DFT results

- tetragonal Rb2MnSiTe4 (I-42m): r²SCAN+rVV10 distance to the next valence band of its spin 0.01 eV
- monoclinic MnTiVSe4 (Cm): r2SCAN distance to the next valence band of its spin 0.07 eV
- orthorhombic Eu3RuO7 (Cmcm): r2SCAN distance to the next valence band of its spin 0.00 eV
- tetragonal Mg14MnFeO16 (P4/mmm): r²SCAN+U distance to the next valence band of its spin 0.10 eV
- rhombohedral LiTl3U3S8 (R-3m): r²SCAN+rVV10 distance to the next valence band of its spin 0.00 eV
- triclinic MnTaO4 (P-1): r²SCAN+U distance to the next valence band of its spin 0.15 eV
- NaSc2UO6 (R3): r²SCAN+U distance to the next valence band of its spin 1.36 eV, distance to the valence top of the other spin 1.29 eV
- tetragonal InTiMoO6 (P4_2nm): r²SCAN+U distance to the next valence band of its spin 0.00 eV